When Cu₃CoO₆ (Cmmm) is calculated with r2SCAN+U, the net magnetization is 0.12 Bohr magnetons per atom.
When GdSc3(BO3)4 (P-1) is calculated with r2SCAN, the net magnetization is 0.35 Bohr magnetons per atom.
When NaZr2TiF11 (C2/m) is calculated with r2SCAN+U, the net magnetization is 0.13 Bohr magnetons per atom.
We ran r2SCAN on BaCaCuS3 (C2/m) and found that its net magnetization is 0.00 Bohr magnetons per atom.
We ran r2SCAN+U on Pb2Mn3(HPO4)2(PO4)2 (P21/c) and found that its net magnetization is 0.00 Bohr magnetons per atom.
We ran r2SCAN on Y₆NiAs₂ (P6̄2m) and found that its net magnetization is 0.50 Bohr magnetons per atom.
We ran r2SCAN on Sr₂TiRuO₆ (I4/m) and found that its net magnetization is 0.20 Bohr magnetons per atom.
When Sr₂PtAlO₆ (R3̄m) is calculated with r2SCAN, the net magnetization is 0.10 Bohr magnetons per atom.
We ran r2SCAN+rVV10 on elpasolite Cs₂NaAmCl₆ and found that its net magnetization is 0.60 Bohr magnetons per atom.
When Sc2Rh3Pd3 (Pmmm) is calculated with r2SCAN, the net magnetization is 0.00 Bohr magnetons per atom.
We ran r2SCAN+rVV10 on K₂NpGeS₄ (P2/m) and found that its net magnetization is 0.00 Bohr magnetons per atom.
We ran r2SCAN+rVV10 on Na₄Ag₃Br₈ (C2/m) and found that its net magnetization is 0.02 Bohr magnetons per atom.
When LaTiO3 (R-3c) is calculated with r2SCAN+U, the net magnetization is 0.00 Bohr magnetons per atom. When LaTiO3 (phase not stated) is measured, the saturation moment per atom is 0.0014 μB (4.2 K, weak ferromagnet).
When Tl₂BaUCl₈ (Pmmm) is calculated with r2SCAN+rVV10, the net magnetization is 0.17 Bohr magnetons per atom.
When CaY₂Mg₂ (Cmcm) is calculated with r2SCAN, the net magnetization is 0.00 Bohr magnetons per atom.
When Hf₂Fe₉Al₈ (R3̄m) is calculated with r2SCAN, the net magnetization is 0.00 Bohr magnetons per atom.